Calculated properties

compound  functional  remark  log₁₀(k_−1/s⁻¹), reverse step, per site with θ = 1 for each reacting adsorbate, T = 300 °C
MoF<sub>6</sub>* + Si* → MoF<sub>5</sub>* + SiF* step on the (321) surface of Mo  harmonic transition-state theory on r2SCAN+rVV10//rev-vdW-DF2  the same calculation in rev-vdW-DF2 missed its lab check on barriers; only an estimate, as no saddle converged; a reactant or product has no intact minimum  -13.6